## LaFe4Al8 in P1
r²SCAN results
remark: the magnetic order is undecided
highest magnetic moment on any atom: 2.92 μ_B
magnetization: 0.00 T
absolute spin polarisation at the Fermi level: 0.00 %
energy by which FM order is favored over the best competing order: -5 meV per magnetic atom

## YBiCoS5 in P21
r2SCAN+rVV10 results
remark: the magnetic order is undecided
highest magnetic moment on any atom: 0.99 μ_B
magnetization: 0.07 T
absolute spin polarisation at the Fermi level: 75 %
energy by which FM order is favored over the best competing order: 0.0 meV per magnetic atom

## Ru3BiO9 in P3c1
r2SCAN+rVV10 results
highest magnetic moment on any atom: 1.26 μ_B
magnetization: 0.00 T

## CrV2C2 in I4/mmm
r²SCAN results
highest magnetic moment on any atom: 2.52 μ_B
magnetization: 0.00 T
absolute spin polarisation at the Fermi level: 0.00 %
energy by which FM order is favored over the best competing order: -457.3 meV per magnetic atom

## OsCr2CsO6 in P312
r2SCAN+U results
remark: the magnetic order is undecided
highest magnetic moment on any atom: 2.43 μ_B
magnetization: 0.21 T
energy by which FM order is favored over the best competing order: -46 meV per magnetic atom

## MnMo2Y in P21/m
r²SCAN results
highest magnetic moment on any atom: 3.82 μ_B
magnetization: 0.00 T
absolute spin polarisation at the Fermi level: 0.00 %
energy by which FM order is favored over the best competing order: -116 meV per magnetic atom

## Ca3Ba6SiSb2N2 in P-3m1
r2SCAN+rVV10 results
remark: the magnetic order is undecided
highest magnetic moment on any atom: 0.03 μ_B
magnetization: 0.03 T
absolute spin polarisation at the Fermi level: 7 %

## CaMn(PO4)2 in C2/m
r2SCAN+U results
highest magnetic moment on any atom: 2.55 μ_B
magnetization: 0.00 T
energy by which FM order is favored over the best competing order: -5 meV per magnetic atom

## TiMoBe4 in P63/mmc
GGA-PBEsol results
remark: the magnetic order is undecided
highest magnetic moment on any atom: 0.21 μ_B
magnetization: 0.07 T
absolute spin polarisation at the Fermi level: 7 %
energy by which FM order is favored over the best competing order: 1 meV per magnetic atom

## Al4Fe2Zn3Te12 in I-42m
r2SCAN+rVV10 results
highest magnetic moment on any atom: 3.41 μ_B
magnetization: 0.00 T
energy by which FM order is favored over the best competing order: -407 meV per magnetic atom

## InZn2Co in P21
r²SCAN results
remark: the magnetic order is undecided
highest magnetic moment on any atom: 1.73 μ_B
magnetization: 0.28 T
absolute spin polarisation at the Fermi level: 16 %
energy by which FM order is favored over the best competing order: 0.0 meV per magnetic atom

## FeS2 in I-42d
r2SCAN+rVV10 results
remark: the magnetic order is undecided
highest magnetic moment on any atom: 2.50 μ_B
magnetization: 0.00 T
absolute spin polarisation at the Fermi level: 0.00 %

## In2Fe4NaSbO12 in Pmma
r2SCAN+U results
highest magnetic moment on any atom: 3.90 μ_B
magnetization: 0.00 T
energy by which FM order is favored over the best competing order: -204.1 meV per magnetic atom

## Na2MnCr2Se6 in C2/m
r²SCAN results
remark: the magnetic order is undecided
highest magnetic moment on any atom: 3.38 μ_B
magnetization: 0.43 T
energy by which FM order is favored over the best competing order: 0.0 meV per magnetic atom

## Tm2CeO4 in R-3m
r2SCAN+U results
remark: 4f moments left out
highest magnetic moment on any atom: 0.94 μ_B
magnetization: 0.00 T
absolute spin polarisation at the Fermi level: 0.00 %

## Bi4Al4Sc in P4/mmm
r2SCAN+rVV10 results
remark: the magnetic order is undecided
highest magnetic moment on any atom: 0.40 μ_B
magnetization: 0.03 T
absolute spin polarisation at the Fermi level: 19 %
energy by which FM order is favored over the best competing order: 0.0 meV per magnetic atom